DFT results

Calculations on Al incorporated on the Ti sublattice (Al_Ti) in O3 Pb1 Ti1 [R-3] with a hydrogen-like model (on r2SCAN+rVV10's band mass) yield a defect acceptor level above the valence band edge of 0.02 eV and a deepest defect level measured from the nearest band edge of 0.02 eV.